## TiCuON (R3m, rhombohedral), temperature: 300
Boltzmann equation in PET-MAD, on a structure that the potential relaxed and DFT didn't results
direction-averaged lattice thermal conductivity at 300 K from the phonon BTE with a machine-learning interatomic potential: 7.83 W m-1 K-1
largest principal value of the lattice thermal conductivity tensor at 300 K (machine learning interatomic potential, phonon BTE): 11.03 W m-1 K-1
Boltzmann-transport lattice thermal conductivity κ_l along the poorest-conducting direction at 300 K from a machine-learned force field: 6.24 W m-1 K-1
highest-to-lowest directional ratio of lattice thermal conductivity κ_l at 300 K obtained by solving the BTE with a machine learning potential (MLP): 1.77
average lattice thermal conductivity without isotope scattering at 300 K from the Boltzmann transport equation with a machine-learned interatomic potential: 7.91 W m-1 K-1
avg. phonon linewidth/frequency (300 K, BTE, ML potential): 7.94 %

## Ga₃CdAc (I4̄m2, tetragonal), spin-orbit: if heavy
the bands' velocities (r2SCAN, with PBEsol's spin-orbit correction) results
r2SCAN plasma frequency: 3.39 eV

## ZnPd₃(103) surface (P4/mmm, tetragonal)
LDA results
surface energy σ: 1.95 J/m2

## Ta₂Hf₂O₉ (P2/m, monoclinic)
r2SCAN results
ΔE_f: -3.39 eV atom⁻¹

## Ga₂CdGeAs₄ (Pmn2₁, orthorhombic)
r2SCAN+rVV10 results
theoretical density: 5.47 g/cm^3
energy above the lowest-energy combination of other phases: 17 meV/atom
energy of cohesion: 3.23 eV atom⁻¹

## barium oxide (P6₃/mmc, hexagonal)
HSE06 results
ΔE_f: -2.54 eV atom⁻¹
observed: BaO (Fm-3m): formation enthalpy = -553.5 kJ/mol

## Bi₂PbBa₂ (Immm, orthorhombic)
r2SCAN+rVV10 results
B_0: 36 GPa

## InNaCs₂Sb₂ (Ibam, orthorhombic)
r2SCAN+rVV10 results
modulus of rigidity (G): 9 GPa
Young's modulus: 22 GPa

## Ga5As5H5I2BrCl2 (Pmn21)
r2SCAN results
calculated Kane energy at the minimum direct band gap: 0.48 eV

## Y5In2O2 (Imma)
isotropic Eliashberg theory in r2SCAN results
T_c (isotropic Migdal–Eliashberg): 0.0 K

## TiTa2O6 (P42/mnm), (110) surface
r2SCAN results
IP: 4.08 eV

## BeRe₈Ca₂B₇ (Cm, monoclinic)
Meep, on r2SCAN results
dense-line contrast of the mask: 95.6 %
mask ΔBF between two pitches: 5.9 nm

## Al₃GaN₄ (P3m1, trigonal), temperature: 300, grain: 20
Boltzmann equation in PET-MAD, on a structure that the potential relaxed and DFT didn't results
off-diagonal fraction κ_OD/κ_L at 300 K (phonon Boltzmann transport, MLFF): 0.00 %
four-phonon scattering fraction for heat-carrying phonons at 300 K (BTE, MLIP): 2.0 %
phonon mean free path at 50% cumulative lattice thermal conductivity at 300 K (BTE, machine-learning potential): 266.3 nm
aa component of the lattice thermal conductivity tensor at 300 K (phonon Boltzmann equation, ML interatomic potential): 173.95 W m-1 K-1
b-axis lattice thermal conductivity at 300 K (machine-learned interatomic potential, phonon BTE): 173.95 W m-1 K-1
c-axis κ_lat at 300 K from Boltzmann transport with a machine-learned force field: 80.39 W m-1 K-1

## NaCs₂As₃O₉(31̄2̄1) surface (R3, rhombohedral)
r2SCAN results
surface energy σ: 0.25 J/m2

## GeTe2O8 (C2/m), temperature: 300
Boltzmann equation in r2SCAN+rVV10 results
BTE-calculated mean phonon thermal conductivity κ_ph at 300 K using the r²SCAN functional: 12.99 W m-1 K-1
lowest directional κ_L at 300 K (r2SCAN+vdW): 2.36 W m-1 K-1
ratio of largest to smallest principal lattice thermal conductivity at 300 K from the phonon Boltzmann equation at the r²SCAN level: 9.33
r2SCAN+vdW average phonon linewidth-to-frequency ratio at 300 K: 1.7 %
fractional contribution of intermode tunnelling to κ_ph at T = 300 K from the phonon Boltzmann equation in r2SCAN: 2.00 %

## LiVS2 (C2/m)
an independent-particle absorption spectrum (r2SCAN+rVV10, shifted to HSE06's gap) results
maximum theoretical power conversion efficiency (PCE) of a solar absorber layer 30 nm thick: 14.3 %
calculated blueshift of the optical absorption onset from the electronic band gap: 0.19 eV
589 nm birefringence: 1.430
589 nm refractive index: 3.88